Calculated properties

We ran PBE on Zr2Si3CGe4 [R3m] and found that its formation energy per atom is 0.22 eV atom⁻¹.
We ran PBEsol on SiO2 [P6322] and found that its formation energy per atom is -2.69 eV atom⁻¹. In experiments on SiO2 (α), the formation enthalpy is -910.7 kJ/mol (single crystal, 298.15 K, calorimetry).
We ran PBE on TiNbO4 [I-4m2] and found that its formation energy per atom is -2.77 eV atom⁻¹.
We ran SCAN on Ti4IrAg3 [P4/mmm] (remark: doubtful: it includes the strain energy of another functional's geometry) and found that its formation energy per atom is -0.21 eV atom⁻¹.
We ran PBE on hexagonal Rb3Bi and found that its formation energy per atom is -0.36 eV atom⁻¹.
We ran PET-OMat-S (machine-learned potential) on ordered Hf0.5Zr0.5S2 [P-4m2] and found that its formation energy per atom is -1.33 eV atom⁻¹.
When MnCoCuPb [F-43m] is calculated with MACE-MPA-0 (machine-learned potential), the formation energy per atom is 0.31 eV atom⁻¹.
When Li2Fe2CS [P4mm] is calculated with PBEsol, the formation energy per atom is -0.38 eV atom⁻¹.
We ran PBE on Ba5FeAl8 [C2/m] and found that its formation energy per atom is -0.13 eV atom⁻¹.
We ran SevenNet-l3i5 (machine-learned potential) on CdGa2S2Se2 [C2] and found that its formation energy per atom is -0.66 eV atom⁻¹.
We ran r2SCAN on TiVO4 [I-4m2] (started as Imm2) (remark: doubtful: it includes the strain energy of another functional's geometry) and found that its formation energy per atom is -2.92 eV atom⁻¹.
When V4In2BO [P-3m1] is calculated with PBEsol, the formation energy per atom is -0.55 eV atom⁻¹.
We ran PBEsol on ordered InP0.75As0.25 [R3m] and found that its formation energy per atom is -0.20 eV atom⁻¹.
When ordered In0.25Ga0.75Se [P3m1] is calculated with r2SCAN+D3(BJ) (remark: doubtful: it includes the strain energy of another functional's geometry), the formation energy per atom is -0.65 eV atom⁻¹.
When Pb3C2Ge [P3m1] is calculated with r2SCAN, the formation energy per atom is 1.12 eV atom⁻¹.
We ran LAK on InGaAsSb [Pmm2] (remark: doubtful: it includes the strain energy of another functional's geometry) and found that its formation energy per atom is -0.34 eV atom⁻¹.
When TaSi4C5 [R3m] is calculated with TPSS (remark: doubtful: it includes the strain energy of another functional's geometry), the formation energy per atom is -0.18 eV atom⁻¹.
We ran PET-OMAD-S (machine-learned potential) on ZnGeN2 [P-6m2] (remark: doubtful: it includes the strain energy of another functional's geometry) and found that its formation energy per atom is 0.61 eV atom⁻¹.
When Li3Zn2SbO6 [C2/m] is calculated with AM05, the formation energy per atom is -1.71 eV atom⁻¹.
When MoTiCN [Pm] is calculated with optB86b-vdW (remark: doubtful: it includes the strain energy of another functional's geometry), the formation energy per atom is -0.90 eV atom⁻¹.
When TiNiSi4 [R-3m] is calculated with SCAN (remark: doubtful: it includes the strain energy of another functional's geometry), the formation energy per atom is -0.34 eV atom⁻¹.
We ran PBE on ZrV3Si4 [Pm] and found that its formation energy per atom is -0.48 eV atom⁻¹.
When NbNiSi [F-43m] is calculated with PET-OMat-S (machine-learned potential), the formation energy per atom is -0.38 eV atom⁻¹.
When ZrNbCN [R3m] is calculated with rev-vdW-DF2 (remark: doubtful: it includes the strain energy of another functional's geometry), the formation energy per atom is -1.24 eV atom⁻¹.